Calculated properties

A sheet of PbO was studied in DFT (PBE), where its computed E_gap equals 2.5 eV.